Computed values

Formula & Space group & Theory & Density of electronic states at ε_F [per eV per atom] \\
\hline
Sc2Ti2C3 & C2/m & r2SCAN meta-GGA & 0.43 \\
TaV5Pt2 & P-4m2 & r2SCAN meta-GGA & 0.89 \\
Sr2PdZn4Ge3 & P-4m2 & r2SCAN meta-GGA & 0.31 \\
Cu2SnGeAs4 & I-4 & r2SCAN meta-GGA & 0.53 \\
NbVB & I4/mmm & r2SCAN meta-GGA & 0.44 \\
YFeRh4Ga2 & P4/mmm & r2SCAN meta-GGA & 0.36 \\
CrNi4Pt7 & P-1 & r2SCAN meta-GGA & 0.95 \\
Y2Pt3Cu & P63/mmc & r2SCAN meta-GGA & 0.39 \\
BaAu3Ga4 & P4/mmm & r2SCAN meta-GGA & 0.37 \\
Ca2Zn3Ge & Pmc21 & r2SCAN meta-GGA & 0.32 \\
BaRh12Si6 & R-3m & r2SCAN meta-GGA & 0.51 \\
YbMnSi2O7 & C2 & r²SCAN+U & 0.13 \\
LaZn2Ga2 & I4/mmm & r2SCAN meta-GGA & 0.32 \\
HfFeIr & Imma & r2SCAN meta-GGA & 0.60 \\
LaCoSn3 & Cmmm & r2SCAN meta-GGA & 0.50 \\
La3Ni2Sn7 & Cmmm & r2SCAN meta-GGA & 0.36 \\
MoFeNi2 & I4/mmm & r2SCAN meta-GGA & 0.69 \\
Y2MnFe & R3m & r²SCAN+rVV10 & 0.76 \\
La5Co2Zn2 & Cmce & r2SCAN meta-GGA & 0.69 \\
ordered Zr0.5Ti0.5Ir & Cmcm & r2SCAN meta-GGA & 0.39 \\
Mn6Ru6Ga3Ge & R-3m & r2SCAN meta-GGA & 0.50 \\
La8Co3Ag2 & P2/m & r2SCAN meta-GGA & 0.86 \\
Y4PdGe3 & Pmm2 & r2SCAN meta-GGA & 0.64 \\
La2RuIr3P4 & P-4m2 & r2SCAN meta-GGA & 0.39 \\